Simulation summary

PBEsol on r2SCAN+rVV10 geometries gives perovskite-phase SrTiO₃ with 1 gallium and 1 niobium co-substituted for titanium in every 4 formula units (lowest arrangement found, stress-free, space group P4, pseudocubic axes a ≤ b ≤ c) (remark: not checked against measurements) a mean Born effective charge of Ga along a of 4.24 e, a mean Born effective charge of Ga along b of 4.24 e, a mean Born effective charge of Ga along c of 4.28 e, a mean Born effective charge of Ti along a of 6.43 e, a mean Born effective charge of Ti along b of 6.43 e and a mean Born effective charge of Ti along c of 6.90 e.
PBEsol on r2SCAN+rVV10 geometries gives rutile TiO₂ with 2 Ti replaced by Ga and 1 oxygen vacancy in a supercell of 8 formula units (lowest arrangement found, (110) film clamped to the lattice of RuO2, space group P1, the ideal rutile cell's axes a ≤ b) (remark: not checked against measurements; for one orientation of the dopants) a mean Born effective charge of Ga along a of 3.22 e, a mean Born effective charge of Ga along b of 3.28 e, a mean Born effective charge of Ga along c of 4.03 e, a mean Born effective charge of Ti along a of 5.74 e, a mean Born effective charge of Ti along b of 5.94 e and a mean Born effective charge of Ti along c of 6.49 e.
PBEsol on r2SCAN+rVV10 geometries predicts that SrTiO₃ perovskite with 2 Ga on Ti sites and 1 oxygen vacancy per 8 f.u. (lowest arrangement found, stress-free, space group Pmm2, pseudocubic axes a ≤ b ≤ c) (remark: not checked against measurements; its symmetry isn't settled) has a mean Born effective charge of Ga along a of 4.29 e, a mean Born effective charge of Ga along b of 4.29 e, a mean Born effective charge of Ga along c of 2.22 e, a mean Born effective charge of O along a of -3.00 e, a mean Born effective charge of O along b of -3.00 e and a mean Born effective charge of O along c of -2.97 e.
PBEsol on r2SCAN+rVV10 geometries predicts that perovskite SrTiO3 with 1 Ga for Ti and 1 Ta for Ti in 8 formula units (lowest arrangement found, stress-free, space group R3, pseudocubic axes a ≤ b ≤ c) (remark: not checked against measurements) has a mean Born effective charge of Ga along a of 4.22 e, a mean Born effective charge of Ga along b of 4.22 e, a mean Born effective charge of Ga along c of 4.22 e, a mean Born effective charge of Ta along a of 7.95 e, a mean Born effective charge of Ta along b of 7.95 e and a mean Born effective charge of Ta along c of 7.95 e.
PBEsol on r2SCAN+rVV10 geometries gives Ga-substituted perovskite SrTiO₃ (1 Ga_Ti + 1 H_i per 8 f.u.) (lowest arrangement found, stress-free, space group Pm, pseudocubic axes a ≤ b ≤ c) (remark: not checked against measurements; its symmetry isn't settled) a mean Born effective charge of Ga along a of 4.23 e, a mean Born effective charge of Ga along b of 3.75 e, a mean Born effective charge of Ga along c of 4.36 e, a mean Born effective charge of O along a of -3.04 e, a mean Born effective charge of O along b of -2.93 e and a mean Born effective charge of O along c of -3.07 e.